LDA run on Mg-doped polar orthorhombic Hf0.5Zr0.5O2 (Pca2₁) with Mg on 6.25% of cation sites and charge-compensating vacancies on 3.12% of O sites, (001)-oriented film at -2% biaxial strain, single Hf15Zr15Mg2O62 special quasirandom structure, lowest unconstrained polarization-switching path found for 32 formula units (remark: not checked against measurements) finished: energy barrier for polarization reversal = 21.0 meV per formula unit
GGA-PBEsol run on ZnO (wurtzite), Cd content 25% of cation sites, (0001)-oriented film at -2% biaxial strain, single Zn36Cd12O48 special quasirandom structure, lowest unconstrained polarization-switching path found for 48 formula units (remark: not checked against measurements) finished: energy barrier for polarization reversal = 60.9 meV per formula unit
HSE06 on r²SCAN+rVV10 geometries run on polar o-HfO2 co-doped on the cation sublattice with Al (6.25%) and W (3.12%), zero external stress, single Hf29Al2WO64 SQS cell, lowest-lying free (unconstrained) switching path found, 32-f.u. cell (remark: not checked against measurements) finished: energy barrier for polarization reversal = 29.4 meV per formula unit
HSE06 on r²SCAN+rVV10 geometries run on Sc-doped polar orthorhombic Hf0.75Zr0.25O2 (Pca2₁) with Sc on 6.25% of cation sites and charge-compensating vacancies on 1.56% of O sites, zero stress, single Hf23Zr7Sc2O63 SQS, homogeneous polarization switching via Pbcm, O ions crossing the cation planes (remark: not checked against measurements) finished: energy barrier for polarization reversal = 186.4 meV per formula unit
HSE06 on r²SCAN+rVV10 geometries run on Ba-doped polar orthorhombic ZrO2 (Pca2₁) with Ba on 6.25% of cation sites and charge-compensating vacancies on 3.12% of O sites, (111) film, 0% biaxial strain, Zr30Ba2O62 SQS cell, homogeneous polarization switching via Pbcm with O crossing the cation planes (remark: not checked against measurements) finished: energy barrier for polarization reversal = 135.8 meV per formula unit
r²SCAN+rVV10 run on Gd-doped polar orthorhombic Hf0.75Zr0.25O2 (Pca2₁) with Gd on 6.25% of cation sites and charge-compensating vacancies on 1.56% of O sites, zero stress, single Hf23Zr7Gd2O63 SQS, homogeneous polarization switching via Pbcm, O ions crossing the cation planes (remark: not checked against measurements) finished: energy barrier for polarization reversal = 151.1 meV per formula unit, energy of the switched state relative to the initial state, with the dopant sites unchanged = 2.8 meV per formula unit, half the switched polarization along c = 66.4 μC/cm2
LDA run on polar orthorhombic (Pca21) HfO2 with Sc on 6.25% of the cation sites and H on 3.12% of the anion sites, stress-free, one quasi-random Hf30Sc2O62H2 cell, uniform polarization reversal through the tetragonal structure (remark: not checked against measurements) finished: energy barrier for polarization reversal = 71.8 meV per formula unit, energy of the switched state relative to the initial state, with the dopant sites unchanged = 6.0 meV per formula unit, half the switched polarization along c = 54.2 μC/cm2
GGA-PBEsol run on Gd-doped polar orthorhombic Hf0.5Zr0.5O2 (Pca2₁) with Gd on 12.5% of cation sites and charge-compensating vacancies on 3.12% of O sites, (001) film, -2% biaxial strain, Hf14Zr14Gd4O62 SQS cell, homogeneous polarization switching via Pbcm with O crossing the cation planes (remark: not checked against measurements) finished: energy barrier for polarization reversal = 170.8 meV per formula unit, energy of the switched state relative to the initial state, with the dopant sites unchanged = 25.7 meV per formula unit, half the switched polarization along c = 71.1 μC/cm2